Computed values

With r2SCAN, we obtain for Ag3Rh2Mg4 in P-3m1 a near-Fermi-level density of states (DOS, window half-width ≈ 0.4 eV) of 0.292 states/eV per atom.
Calculations on Co substituting for Ni in MgNiSi in Pnma (1 in 8) with rMS-RPBEl yield a near-Fermi-level density of states (DOS, window half-width ≈ 0.4 eV) of 0.356 states/eV per atom.
With LDA, we obtain for BaNb7O9 in P4/mmm a near-Fermi-level density of states (DOS, window half-width ≈ 0.4 eV) of 0.283 states/eV per atom.
Calculations on ordered Hf2.5Zr0.5CP in Amm2 with HSEsol yield a near-Fermi-level density of states (DOS, window half-width ≈ 0.4 eV) of 0.294 states/eV per atom.
With r2SCAN, we obtain for a Hf atom occupying a Ti lattice site in Al5NiTi in R3m (1/4 substitution) a near-Fermi-level density of states (DOS, window half-width ≈ 0.4 eV) of 0.483 states/eV per atom.
With rev-vdW-DF2, we obtain for Ag substituting for Pt (next to 11 Pt and 1 Rh) in RhPt8 in I4/mmm (1 in 24) (remark: doubtful: the average over energy may be far from the value at the Fermi level itself, and can even change the other way) a near-Fermi-level density of states (DOS, window half-width ≈ 0.4 eV) of 1.553 states/eV per atom.
Calculations on Mg3SiGe in Pmc21 with PBEsol yield a near-Fermi-level density of states (DOS, window half-width ≈ 0.4 eV) of 0.295 states/eV per atom and a ΔH_mix relative to Mg3Si2 (P4/mbm) and Mg3Ge2 (P4/mbm) of 3.354 meV atom⁻¹.
With mBEEF, we obtain for a neutral As antisite on the Ga site in ordered Ga0.5Al1.5NAs in P3m1 (32-atom host supercell) a near-Fermi-level density of states (DOS, window half-width ≈ 0.4 eV) of 0.089 states/eV per atom.
Calculations on an O atom occupying a C lattice site (site 3 of 7) in Nb2Ta3V2C7 in R3m (4.76% O-doped) with HSE12s yield a near-Fermi-level density of states (DOS, window half-width ≈ 0.4 eV) of 0.284 states/eV per atom.
Calculations on a Mg atom occupying a Sn lattice site in SnAg6Sb in P4/mmm (1/4 substitution) with LDA (remark: doubtful) yield a near-Fermi-level density of states (DOS, window half-width ≈ 0.4 eV) of 0.302 states/eV per atom.
Calculations on Ir substituting for Rh (14-fold site) in Rh3Ga4 in R-3m (1 in 12) with OFR2 yield a near-Fermi-level density of states (DOS, window half-width ≈ 0.4 eV) of 0.439 states/eV per atom.
Calculations on AlLiNiSc in Imm2 with PBEsol yield a near-Fermi-level density of states (DOS, window half-width ≈ 0.4 eV) of 0.769 states/eV per atom, a Voigt–Reuss–Hill shear modulus of 52.39 GPa, a VRH-averaged elastic modulus E of 132.7 GPa, a ν_VRH of 0.267, a longitudinal sound speed in the polycrystalline material of 6.420 km/s and a transverse elastic wave velocity in the polycrystal of 3.622 km/s.